DFT results

bare W(110), reaction Ru(EtCp)2 → Ru(EtCp)* + EtCp* (Ru(EtCp)2 = bis(ethylcyclopentadienyl)ruthenium) at a full inhibitor layer of 3-hexyne (bound by hexyne → C6H9* + ½ H2; 3.4 per nm²), 1.48 nm² cell, gas at 10 Pa by transition-state theory on r2SCAN+rVV10 (remark: not checked against measurements; from a constrained structure, not a true saddle; its electronic state is in doubt; with estimated vibrations) -> log10 A (s⁻¹), reaction from the adsorbed state, 250 °C 12.6, log10 of the surface reaction rate constant relative to the adsorbed state, k in s⁻¹, T = 250 °C -72.9
methylated amorphous SiO2 (a model of SiOCH), with 2.8 Si-CH3 and 1.4 OH per nm², carrying the product of O-H* + Ru(dmbd)(CO)3 → O-Ru(CO)3(dmbd·H)*, reaction Ru(CO)3(dmbd·H)* + H2 → Ru(CO)2(dmbd·H)(H2)* + CO, in-plane cell area 1.45 nm², pressure of the gas 10 Pa by transition-state theory on r2SCAN+rVV10 (remark: not checked against measurements; one patch of a glass that a learned potential made; the ligand could probably leave far faster unaided; the saddle may be that of another motion; the slab may have a lower form; with estimated vibrations) -> log10 A (s⁻¹), reaction from the adsorbed state, 250 °C 11.5, log10 of the surface reaction rate constant relative to the adsorbed state, k in s⁻¹, T = 250 °C -2.9
Ru (0001), bare, reaction [C6H5N]H* + Ta(NtBu)(NMe2)3 → [C6H5N]Ta(NtBu)(NMe2)2* + HNMe2 (Ta(NtBu)(NMe2)3 = (tert-butylimido)tris(dimethylamido)tantalum) at a full inhibitor layer of aniline (bound by aniline → C6H6N* + ½ H2; 1.9 per nm²), in-plane cell area 1.57 nm², pressure of the gas 10 Pa by transition-state theory on r2SCAN+rVV10 (remark: not checked against measurements; with estimated vibrations) -> log10 A (s⁻¹), reaction from the adsorbed state, 250 °C 9.3, log10 of the surface reaction rate constant relative to the adsorbed state, k in s⁻¹, T = 250 °C 3.8